With r2SCAN+rVV10, we obtain for a gain peak (mostly the scissor of CH2 bonded to C and Ir) in the infrared difference spectrum (after less before, reacting groups only, field normal to the surface, 20 cm-1 line width) of the step ZnEt* → Zn* + Et* (earlier: ZnEt2 dissociates at its bond to Et) on bare Ir(111) (1.0 nm² cell) (remark: such values missed their lab check in r2SCAN+rVV10; noisy force constants; the product may have lower forms) a harmonic vibrational frequency of 1417 cm⁻¹.
With a mean-field microkinetic model on r2SCAN+rVV10//rev-vdW-DF2 (worse than guessing on published processes), we obtain for NiAl thermal ALD with alternating Ni(CO)4 and AlH(CH3)2 pulses, Ni(CO)4 first, on Al-terminated NiAl(100) (doses: 10 Pa for 2 s then 100 Pa for 10 s, with 5 s purges) (remark: this model missed its lab check; growth from the precursor alone may be false; the model has no sink for the precursor's carbon, so any that stays limits growth; saturation is unsure, as dense layers rebuild the surface; unlimited, CVD-like growth from an endless supply of gas, off the film's composition, with solid C favoured; the co-reactant alone keeps depositing its own metal; the precursor alone deposits more if its residues can form a compound) a net Al growth per cycle at 300 °C of 140000 atoms/nm² and a net Ni growth per cycle at 300 °C of 10 atoms/nm².
With r2SCAN+rVV10, we obtain for an Ir atom (in C10H14IrO4; bonded to 4 O, and to 2 O of the surface) of the adsorbed product of the step O-H* + Ir(acac)3 → O-Ir(acac)2* + Hacac on OH-terminated m-HfO2(-111) (terminal OH: 2.3 nm⁻², bridging OH: 2.3 nm⁻²) (adsorbed at an areal density of 0.76/nm²) (remark: the product may have lower forms) a smallest bond length d(Ir–O) of 1.99 Å, a longest Ir-O bond distance of 2.04 Å, a distance from Ir to the nearest surface O atom of 2.00 Å, a maximum Ir–O bond distance to the substrate of 2.09 Å and a height along the surface normal, measured from the adsorbate-free slab's topmost heavy atom of 1.0 Å.
With r2SCAN, we obtain for C on O's site with added H near the interface of amorphous HfO2 on amorphous In2O3 (2.3 Å into the amorphous In2O3 from interface 1) (remark: one site in one model; includes a wider rearrangement of the stack; an unsure charge correction; the passivant doesn't stay bonded at the defect; its depth differs with its charge; not checked against measurements) a hydrogen binding energy (positive when bound, relative to the free atom) for EF at the top of the valence band of amorphous In2O3 of 4.07 eV, a H binding energy with EF at midgap of a-In2O3 (free-atom reference, positive = bound) of 3.50 eV and a binding energy Eb referenced to an isolated H atom, positive for a bound state, for the Fermi level at the conduction band minimum of amorphous In2O3 of 2.94 eV.
With r2SCAN+rVV10//rev-vdW-DF2, we obtain for the reaction Hf(N(CH3)2)3(NH3)* = Hf(N(CH3)2)3* + NH3* on the HfN(100) surface terminated by Hf/N (remark: the same calculation in rev-vdW-DF2 missed its lab check; the barrier may be too low, as DFT didn't follow the whole path) an activation barrier relative to the adsorbed reactant of 0.93 eV.
Calculations on a pair made of an O self-interstitial and a Hf atom occupying an Al lattice site in sapphire (Al2O3) (lowest-energy structure taken separately for each charge) with HSE06 (remark: not checked against measurements) yield a thermodynamic transition level ε(+1/-1) relative to the valence band maximum at a hydrostatic volumetric strain of -1.5% of 3.411 eV, a thermodynamic transition level ε(+1/-1) relative to the valence band maximum at a hydrostatic volumetric strain of +1.5% of 3.436 eV, a CTL (+1/-1) referenced to the valence band edge, -2% in-plane biaxial strain on (001) of 3.302 eV, a CTL (+1/-1) referenced to the valence band edge, +2% in-plane biaxial strain on (001) of 3.298 eV, a CTL (+1/-1) from the valence band edge at -1% strain, [100] uniaxial loading, most favourable orientation of 3.445 eV and a CTL (+1/-1) from the valence band edge at +1% strain, [100] uniaxial loading, most favourable orientation of 3.445 eV.
With HSE06 ΔSCF on r2SCAN+rVV10 geometries, we obtain for an F atom (in C5HF6O2; bonded to C; one of 6 alike) of reacted hexafluoroacetylacetone (enol) (split into C5HF6O2 (on In) and H (on O)) on fluorinated bixbyite In2O3(111) slab with 3.4 bridge-site F atoms per nm² of surface (adsorbed at an areal density of 0.56/nm²) (remark: not checked against measurements; other products may be lower) a core-level F 1s binding-energy shift relative to F bonded to C in gaseous Hhfac, a mean over 6 such atoms of -0.90 eV.
With rev-vdW-DF2, we obtain for CH3OH on Ru(0001) at an initial Cp coverage of 1.3 nm⁻² (slab area 1.59 × 10⁻¹⁴ cm² per cell) (remark: this method missed its lab check on clean surfaces) an adsorption energy (negative values indicate binding) of -0.68 eV.
With HSE06, we obtain for a pair made of a Ti atom occupying a Si lattice site and a P atom occupying a C lattice site in 4H-SiC (4H polytype, charge 0, spin 1/2, on the quasi-cubic site of C and the quasi-cubic site of Si, about Cs symmetry, nucleus: C with 3 Si at 1.83 to 1.84 Å and 1 Ti at 2.04 Å, 2.04 Å from the atom with the most spin, mean of 2 alike) (remark: not fully relaxed) an A(¹³C) principal value (smallest in magnitude) of -2.92 MHz, a ¹³C hyperfine principal value A2 (intermediate in magnitude) of -8.92 MHz, a ¹³C hyperfine principal value Azz (largest in magnitude) of -11.1 MHz and a core contribution to A_iso(¹³C) of -0.98 MHz.
With harmonic transition-state theory on rev-vdW-DF2, we obtain for the MoBr3–Br bond-breaking step MoBr4* → MoBr3* + Br* on Si-terminated Mo3Si(110) with 7.4 CH3 nm⁻² preadsorbed (slab area 1.35 × 10⁻¹⁴ cm² per cell) (remark: this method missed its lab check on clean surfaces' barriers; the layer has a lower arrangement that the search missed; the barrier may be far too high, as the top wasn't joined to the reactant; no saddle, as the path falls straight to the products; may be too fast, as any rise to the separated fragments isn't counted) a log10 k_fwd (s⁻¹) at 200 °C of 2.7, a log10 k_fwd (s⁻¹) at 300 °C of 3.8 and a log10 k_fwd (s⁻¹) at 400 °C of 4.6.
With RPBE//rev-vdW-DF2, we obtain for Ni(CO)4* → Ni(CO)3* + CO* on Si-terminated NiSi2(111) with 5.2 CO nm⁻² preadsorbed (slab area 1.15 × 10⁻¹⁴ cm² per cell) (remark: the surface itself rearranges; the reactant is unbound in this method, so this means little) an activation barrier relative to the adsorbed reactant of 1.38 eV.
Calculations on Si3H8* dissociation to SiH3SiHSiH3* + H* on the (111) face of Si-terminated CoSi2 carrying 1.3 ⁱPr-amd per nm² (1.49 nm² cell, iPr-amd: N,N'-diisopropylacetamidinate) with r2SCAN+rVV10//rev-vdW-DF2 (remark: the same calculation in rev-vdW-DF2 missed its lab check on clean surfaces' barriers; an adsorbed state may be short-lived) yield a reverse barrier referenced to the products adsorbed separately of 1.75 eV.
With transition-state theory on r2SCAN+rVV10, we obtain for one Ar atom in phosphosilicate glass with one P to eight Si (modelled as Si32P4O74) (at one cell's bottleneck, in a ring of 9 Si, 1 P and 10 O atoms, centred 1.56 Å from the nearest atom of the undisturbed glass, closest contact Ar to O 2.63 Å) (remark: not checked against measurements; the glass is a bond-switching model; uncertain by an order of magnitude or more; a real film may be far more permeable) a log₁₀[P/(mol m⁻¹ s⁻¹ Pa⁻¹)] (that cell, dilute gas, 25 °C) of -39.4, a log₁₀[P/(mol m⁻¹ s⁻¹ Pa⁻¹)] (that cell, dilute gas, 200 °C) of -30.0, a log₁₀[P/(mol m⁻¹ s⁻¹ Pa⁻¹)] (that cell, dilute gas, 400 °C) of -25.3 and a log₁₀[P/(mol m⁻¹ s⁻¹ Pa⁻¹)] (that cell, dilute gas, 900 °C) of -20.5.
Calculations on an O atom (bonded to 2 Si at 1.62 to 1.67 Å with an angle of 129°; 1.9 Å from the defect's centre; 5.2 Å into the amorphous Si4O5N2 from the other interface) at a Si dangling bond (backed by two N and one O) with added F (charge 0; 4.1 Å into the amorphous Si4O5N2 from the interface) in a stack of Si4O5N2 on Si(001) with r2SCAN ΔSCF on HSE06 geometries (remark: atoms' shifts narrowly missed their lab check; one small model of the interface) yield an O 1s chemical shift relative to the same atom in the absence of the defect of 0.30 eV.
With RPBE//rev-vdW-DF2, we obtain for MoO2F2* → MoOF2* + O* on Mo(110) precovered with 10.7 NH/nm² (slab area 1.12 × 10⁻¹⁴ cm² per cell) (remark: the barrier may be too high, as the path starts above the reactants' lowest state; the saddle has no imaginary mode on a rigid slab; the layer rearranges into a higher form than its reference, and a lower one may exist; the saddle is mainly another motion than the bond's breaking) a TS energy vs. gas-phase reactant of -0.13 eV.
Calculations on Cu substituting for Sc at the coincidence interface of Al3Sc(111) with Ta-terminated WC-type TaN(0001) (one solute per 0.87 nm² of interface, lattice-matched at 1:4 surface cells with a 0° twist, mismatch strain of -1.6% and -1.6% taken up by TaN) with PBEsol (remark: the same calculation in r2SCAN missed its lab check; an idealized interface, with no sites tried inside the TaN; the conductor would break within itself first) yield a Rice-Wang strengthening energy per solute atom (positive = strengthening, negative = embrittling), solute remaining on the TaN surface of 0.64 eV.
Calculations on vacancy-assisted Ir migration in RuAl in Pm-3m (substitutional on the Ru site, paired with a Ru vacancy, chemical potentials limited by the elemental phases or spontaneous vacancy formation, competing compounds neglected) with RPBE on r2SCAN geometries (remark: the same calculation in r2SCAN missed its lab check; diffusion in real samples may be far faster) yield an Ea for diffusion, equilibrium cv, Ru-rich of 3.98 eV and an Ea for diffusion, equilibrium cv, Al-rich of 2.72 eV.
With optB88-vdW//rev-vdW-DF2, we obtain for the reaction SiHCl3* → SiCl3* + H* on Ru/Si-terminated CsCl-type RuSi(110) precovered with 6.2 CO per nm² (0.97 nm² cell) (remark: the same calculation in rev-vdW-DF2 missed its lab check on clean surfaces' barriers; DFT didn't follow the whole path) an activation barrier relative to the adsorbed reactant of 0.38 eV and a TS energy vs. gas-phase reactant of -0.26 eV.
Calculations on an O atom (bonded to 1 In and 3 Zn; 3.86 Å from the defect) at an O vacancy holding two H (charge +2; as one H on metal and a hydroxyl; the missing O was bonded to 1 In and 3 Zn; nearest metals Zn at 1.7 Å, In at 1.9 Å, Zn at 2.2 Å, Zn at 2.7 Å and In at 3.3 Å) in amorphous In-Zn-O with In:Zn = 1:2 with LAK on r2SCAN geometries (remark: such values missed their lab check; a learned potential made the glass) yield a ¹⁷O quadrupole coupling C_Q (eQV_zz/h) of 3.61 MHz.
Calculations on Au migration by the interstitial mechanism in MgO in Fm-3m (path: the lowest for long-range travel, charge -1) with r2SCAN (remark: a rival form or path lies close; not checked against measurements) yield an activation volume for migration (positive when the barrier increases with pressure) of 1.3 Å3, a biaxial strain sensitivity of the activation energy for migration, (001) plane, tension positive, signed minimum over orientations of -308 meV/%, a biaxial strain sensitivity of the activation energy for migration, (001) plane, tension positive, signed maximum over orientations of 156 meV/%, a lowest (signed) strain coefficient of the migration energy among orientations, under uniaxial tension along [110] of -189 meV/% and an upper limit over orientations of the slope of hopping barrier versus tensile strain, uniaxial loading along [110] of 79 meV/%.
Calculations on an ordered monolayer of the thiol C12H23F3S (R-SH → RS* + ½ H2, R = 12,12,12-trifluorododecyl) on adsorbate-free Al(111) surface (packing density 4.84 molecules/nm², 1 per supercell) with rev-vdW-DF2 yield a number of gauche torsions along the tails, Ng of 0 per cell, an average number of bonds formed with the substrate of 2 per molecule and an average adsorbate–substrate bond length d(S–Al) of 2.45 Å.
Calculations on SiH2Cl adsorbed on Ni-terminated δ-Ni2Si(100) (axes b < a < c) precovered with 13.4 Si per nm² (1.05 nm² cell) with optB88-vdW//rev-vdW-DF2 (remark: the same calculation in rev-vdW-DF2 missed its lab check on clean surfaces; the surface itself rearranges) yield a formation energy referenced to gas-phase SiH4, HCl and H2 of -1.81 eV and a ΔE_ads relative to the clean surface (positive = weaker adsorption) of 0.70 eV.
With r2SCAN molecular dynamics, we obtain for the recoil ejection of GeO from the surface of initially bare Ge(100), with buckled dimers (p(2×2)), then modified (added O: 0.8 per nm²) (kick along the outward normal to the group GeO as a whole with ligands that it shared with its neighbours, which has 2 Ge-Ge and 1 O-Ge bonds to the surface and whose Ge lies 0.07 Å below the highest atom, 1.28 nm² cell at 0 K, one trajectory after a recoil of 5.461 eV) a restoring force on the GeO group at t = 15.89 fs of 3.78 eV/Å, a restoring force on the GeO group at t = 36.34 fs of 3.71 eV/Å, a restoring force on the GeO group at t = 63.34 fs of 0.17 eV/Å, a restoring force on the GeO group at t = 90.34 fs of -0.73 eV/Å, a restoring force on the GeO group at t = 117.34 fs of 1.47 eV/Å and a restoring force on the GeO group at t = 156.34 fs of 0.33 eV/Å.
With RPBE//rev-vdW-DF2, we obtain for CH2C(O)CHC(C)O* dissociation into CH2C(O)CHCO* and C* on Rh(100) (remark: not checked against measurements) a ΔE_rxn (species adsorbed separately) of -0.67 eV.
With PBEsol ΔSCF on r2SCAN+rVV10 geometries, we obtain for a C atom (in C2H6N; bonded to 3 H and N; C-N 1.45 Å) of reacted ZrCp(NMe2)3 (split into C9H17N2Zr (on Al and N) and C2H6N (on Al)) on bare AlN(10-10) (coverage 0.59 per nm²) (remark: its lab check passed, but had no case like this; other products may be lower) an EB(C 1s) (adsorbate-free surface E_vac = 0, calibrated to one experimental line) of 289.98 eV.
Calculations on the Pd_2 cluster on a 1T-HfS2 monolayer (most stable configuration found, no reaction with the surface) with r2SCAN+rVV10 (remark: this method missed its lab check; rests on an intact structure that is metastable against reacting with the surface) yield a cluster binding energy per atom vs. separated adatoms on the surface (positive = bound) of -0.28 eV, a ΔE for detaching one adatom to infinite separation on the surface of -0.57 eV and a cohesive energy per atom of the adsorbed cluster, including its bonding to the surface, vs. free atoms (positive = bound) of 3.39 eV.
With rev-vdW-DF2, we obtain for the band of the bend of OH bonded to Si (one mode per cell) at the reacting site before the step O-H* + HfCl4 → O-HfCl3* + HCl on dried non-crystalline SiO2 with strained, surface-exposed Si and an areal density of 1.4 free OH per nm² (computational cell 1.5 nm² in area) (remark: not checked against measurements; one small patch, and a learned potential made the glass) an infrared intensity per cell for polarization perpendicular to the surface of 57 km/mol.
Calculations on an In atom (bonded to 4 O; 3.74 Å from the defect) at two interstitial H from a split H2 (charge 0; as one H on metal and a hydroxyl; the metals nearest to either H are Zn at 1.9 Å, In at 1.9 Å, Ga at 2.4 Å, In at 2.5 Å and Zn at 3.2 Å) in low-density non-crystalline InGaZnO4 (mass density 4.75 g/cm³) with LAK on r2SCAN geometries (remark: such values missed their lab check, which had only other elements; a learned potential made the glass) yield a C_Q(¹¹⁵In) of 336 MHz.
Calculations on a pair made of a substitutional Ga impurity and a substitutional Au impurity in Si (charge 0, spin 1, about C3v symmetry, nucleus: Ga with 3 Si at 2.39 Å and 1 Au at 2.66 Å, part of the defect, 2.66 Å from the atom with the most spin) with r2SCAN on HSE06 geometries (remark: the ground state is unsure; the isotropic part lacks core polarization; in a test radical the isotropic part was over 25% off the all-electron value) yield a Fermi contact term for ⁶⁹Ga of -21.3 MHz and a ⁶⁹Ga anisotropic hyperfine parameter b (A∥ = a + 2b) of -1.82 MHz.
With r2SCAN-D4/SMD//B3LYP-D4, we obtain for the rupture of the Al–O linkage in [Al(OH)3-OSi(OH)3]⁻, a cluster model of aluminum silicate, on reaction with HF2⁻ under aqueous conditions (3 extra explicit H2O, [etchant] = 1 M, incoming ligand coordinates to the metal first) (remark: this method missed its lab check; continuum solvation is poor at so high a charge; includes the metal's uptake of water; the metal may hold too few waters; forms with a further bridge, which can be much lower, were left out) a Gibbs free energy difference ΔG at 25 °C of transition state 1 (Al-F formation accompanied by H transfer) with respect to the sum of the isolated reactants of 17.1 kJ/mol and a ΔG(separated reactants → transition state 2) for forming the Al–F bond at 25 °C of -22.5 kJ/mol.
Calculations on an O atom (bonded to 2 In and 2 Zn at 1.94 to 2.47 Å) in amorphous phase of In-Ga-Zn-O with 2:1:3 cation stoichiometry (quenched, defect-free, sample ID 6) with r2SCAN (remark: such values missed their lab check; a learned potential made the glass) yield a ¹⁷O quadrupole coupling C_Q (eQV_zz/h) of -2.84 MHz and an asymmetry ηQ of the quadrupole coupling tensor of 0.68.
Calculations on the aqueous cleavage of the Al-O bond of Al(OH)2(H2O)-OSi(OH)3 (a cluster model of a silicate of Al) by HF (3 further explicit waters, etchant at 1 mol/L, a path on which the metal first binds the new group) with LC-ωPBE-D3(BJ)/SMD//B3LYP-D4 (remark: this method missed its lab check; includes the metal's uptake of water; the metal may hold too few waters; forms with a further bridge, which can be much lower, were left out) yield a free energy of the pre-reaction complex with respect to the isolated reactants at 25 °C of -15.3 kJ/mol and a ΔG of TS2 vs. separated reactants (H transfer, 25 °C) of -18.6 kJ/mol.